First-principles data

PBEsol predicts that a Sn-on-Bi substitution (Sn_Bi) in BiInPt5 (space group P4/mmm) (on 1 of 4 sublattice sites) has a DOS within ~0.4 eV of EF of 0.392 states/eV per atom.

HSE06 gives As substituting for Sb in Fr5AgSb2 (space group R-3m) (1 in 8) a computed largest energy gap near the Fermi level of 0.714 eV and a computed E_gap (HOMO-LUMO) of 0.714 eV.

PBEsol gives the (100) surface of Rb3NiO2 (space group P42/mnm) (12.5 Å film) a vacuum work function of 1.95 eV.

BEEF-vdW gives the (110) surface of SrPtO3 (space group Cmcm) (6.1 Å film) (remark: doubtful: it includes the strain energy of another functional's geometry) a surface formation energy of 1.24 J m⁻².

PBEsol gives the (100) surface of SrPdZnSn2 (space group P4/nmm) (9.1 Å film) a vacuum work function of 3.95 eV.

HSE06 predicts that Zn3AlAu2Sc3 (space group Cm) has a DOS within ~0.4 eV of EF of 0.379 states/eV per atom.

HSE06 gives an Ag-on-Hg substitution (Ag_Hg) in ZnHgO2 (space group I-42d) (on 1 of 8 sublattice sites) (remark: doubtful: it includes the strain energy of another functional's geometry) a substitution energy E_sub of 1.24 eV.

r2SCAN gives the (001) surface plane of PdLa2As (space group Cmcm) (thickness t = 4.4 Å) a DOS within ~0.2 eV of EF of 0.993 states/eV per atom.

r²SCAN+D4 predicts that a neutral Cu monovacancy (V_Cu) (site 1 of 2) in Cu3K2Se4O12 (space group P-1) (42-atom supercell) has a total spin magnetic moment of the cell of 3 μ_B and a maximum atom-resolved spin moment of 0.723 μ_B.

PET-OMAD-S (machine-learned potential) gives neutral antisite Hf on the Al sublattice (Hf_Al) (site 3 of 4) in Al9Hf2Sc (space group P4/mmm) (pure-element reservoirs, 24-atom supercell) an E_form of 0.53 eV.

r2SCAN gives Al2WTi3 (space group P4/mmm) a DOS within ~0.4 eV of EF of 0.645 states/eV per atom.

SCAN+rVV10 predicts that a thin (100)-oriented layer of RhRuTaGe (approximately 8 Å thick, with Pt on the outermost Rh sites) has a computed band gap of 0.00 eV.